Calculated properties

Task: estimate the HSE06 result for Ir incorporated on the Al sublattice in ordered In₀.₂₅Al₀.₇₅P (space group No. 215) (ordered alloy).
Answer: nearest-neighbor Ir-P distance (charge state -1) 2.31 angstrom, distance of the Ir atom from the lattice site, charge -1 0.13 angstrom, nearest-neighbor Ir-P distance (charge state -2) 2.32 angstrom and distance of the Ir atom from the lattice site, charge -2 0.10 angstrom